monoclinic MoIrNi (P2_1/m) | SOGGA | density of states within about 0.2 eV of the Fermi level 0.768 states/eV per atom
Ba2Ni2Pd2Sb3 (I-4m2) | vdW-DF2 | density of states within about 0.2 eV of the Fermi level 0.673 states/eV per atom
monoclinic BiSbP2Te6 (Cm), -4.5% (100) biaxial strain | vdW-DF3-opt1 | density of states within about 0.2 eV of the Fermi level 0.082 states/eV per atom | energy relative to the unstrained cell 27.50 meV/atom | mean in-plane stress, positive in tension -3.212 GPa
tetragonal Rh2CoGe (I4/mmm), cell parameters taken from Rh2CoSn | MVS | density of states within about 0.2 eV of the Fermi level 1.085 states/eV per atom | mean Fermi velocity 2.459 10⁵ m/s | spin polarisation near the Fermi level -69.91 % | largest spin moment on one atom 2.204 μB
cubic Hg2C (Fm-3m) | r2SCAN meta-GGA | density of states within about 0.2 eV of the Fermi level 0.303 states/eV per atom | mean Fermi velocity 4.888 10⁵ m/s
TaTi3C2Si2 (Pmm2) | GGA-PBEsol | density of states within about 0.2 eV of the Fermi level 0.552 states/eV per atom
tetragonal RhNi2Cu2Al5 (P4mm), +1% (001) biaxial strain | HSE12s | density of states within about 0.2 eV of the Fermi level 0.272 states/eV per atom
Mg2Pd2Ga (Immm) | DFT-LDA | density of states within about 0.2 eV of the Fermi level 0.361 states/eV per atom
PtAgIr6 (P4/mmm) | DFT-LDA | density of states within about 0.2 eV of the Fermi level 1.524 states/eV per atom
tetragonal LaRuGe (P4/nmm) | r2SCAN+rVV10 | density of states within about 0.2 eV of the Fermi level 0.763 states/eV per atom
orthorhombic RhNiAgTi3 (Amm2), cell parameters taken from RhNiAgAl3 | vdW-DF | density of states within about 0.2 eV of the Fermi level 1.253 states/eV per atom
VRh3 (P63/mmc) | r2SCAN meta-GGA | density of states within about 0.2 eV of the Fermi level 0.595 states/eV per atom